Computed values

Compound & Symmetry & Case & lab value & Theory & Remark & Formation energy from the elements [eV atom⁻¹] \\
\hline
IrSnSe4 & P2/m & - & - & rVV10 & - & -0.32 \\
Pt6Mn5Al & C2/m & - & - & r2SCAN & not the ground state & -0.60 \\
Rh$_{3}$Ni$_{5}$ & I$\bar{4}$m2, No. 119 & - & - & PBEsol & - & 0.04 \\
CuInTe$_{2}$ & R3m, No. 160 & - & CuInTe2 (I-42d): formation enthalpy -107.1 kJ/mol & PBEsol & - & -0.18 \\
Li2RaSiSe4 & I-42m & - & - & PET-MAD-S 1.6 (machine-learned potential) & - & -1.35 \\
ZnHfN$_{2}$ & I4$_{1}$/amd, No. 141 & - & - & RPA@r2SCAN & - & -1.07 \\
MgPd5Sn & P4/mmm & - & - & BLYP & - & -0.50 \\
Sc$_{3}$Ir$_{2}$Mg$_{3}$ & P$\bar{6}$2m, No. 189 & - & - & MACE-MPA-0 (machine-learned potential) & - & -0.50 \\
Hf$_{2}$Sn$_{2}$SSe$_{7}$ & P3m1, No. 156 & - & - & rev-vdW-DF2 & - & -0.90 \\
Ru$_{4}$RhNi & P3m1, No. 156 & - & - & LDA & doubtful: it includes the strain energy of another functional's geometry & 0.07 \\
Hg$_{2}$Sn$_{2}$AsSb$_{3}$ & Amm2, No. 38 & - & - & MS-PBEl & doubtful: it includes the strain energy of another functional's geometry & 0.03 \\
CdHg$_{3}$S$_{2}$TeSe & Imm2, No. 44 & Imm2 order with 50% unlike pairs & - & PBEsol & - & -0.24 \\
Hg$_{5}$S$_{2}$Se$_{2}$Te & C2/m, No. 12 & - & - & HSE06 & doubtful: it includes the strain energy of another functional's geometry & -0.07 \\
La$_{2}$SbO$_{2}$ & I4/mmm, No. 139 & - & - & r2SCAN & - & -3.01 \\
Mg$_{4}$SiGe$_{3}$N$_{8}$ & P$\bar{4}$, No. 81 & - & - & vdW-DF-cx & doubtful: it includes the strain energy of another functional's geometry & -0.95 \\
Fe$_{4}$MnCoPt$_{4}$Ni$_{2}$ & P4mm, No. 99 & - & - & r2SCAN & - & -0.24 \\
Nb$_{3}$TiSi$_{2}$Sn$_{2}$ & P$\bar{6}$m2, No. 187 & - & - & HSE06 & - & -0.32 \\
PbCuF$_{4}$ & C2/m, No. 12 & - & - & r2SCAN & - & -2.19 \\
PtTi$_{4}$Al$_{5}$ & P4/m, No. 83 & - & - & PBEsol & - & -0.48 \\
TaNbCo & P4/nbm, No. 125 & - & - & optPBE-vdW & doubtful: it includes the strain energy of another functional's geometry & -0.22 \\
V$_{3}$Cr$_{5}$ & P4/mmm, No. 123 & - & - & optB86b-vdW & doubtful: it includes the strain energy of another functional's geometry & -0.09 \\
PdGe$_{2}$ & Cmce, No. 64 & - & - & PET-OMat-S (machine-learned potential) & - & -0.23 \\
KTi₂NbO₆ & #12 & - & - & r2SCAN & - & -2.88 \\
Sb$_{4}$N$_{6}$O & Pnnm, No. 58 & - & - & MACE-MPA-0 (machine-learned potential) & - & 0.57 \\
Ti2IrPtNi2Tl2 & P-4m2 & - & - & SOGGA & - & -0.22 \\
CoNi2Al3 & P4/mmm & - & - & WC & doubtful: it includes the strain energy of another functional's geometry & -0.64 \\
TiTa$_{2}$Si$_{2}$ & P4/mbm, No. 127 & - & - & r2SCAN-L & - & -0.63 \\
Hf$_{3}$Co$_{2}$Ni$_{3}$ & P$\bar{6}$2m, No. 189 & - & - & HSE06 & doubtful: it includes the strain energy of another functional's geometry & -0.22 \\
C$_{16}$H$_{8}$Se$_{3}$ & P2$_{1}$2$_{1}$2$_{1}$, No. 19 & - & - & HSE06+D3(BJ) & doubtful: it includes the strain energy of another functional's geometry & 0.14 \\
Ni$_{2}$Au$_{2}$In$_{5}$Bi & P3m1, No. 156 & - & - & HSE06 & doubtful: it relaxed to a cell whose proportions differ from the given one's by over 8% & -0.11 \\
MgFePd$_{6}$ & I4mm, No. 107 & - & - & r2SCAN & - & -0.31 \\
ReIr3 & P63/mmc & - & - & optB88-vdW & doubtful: it includes the strain energy of another functional's geometry & -0.10 \\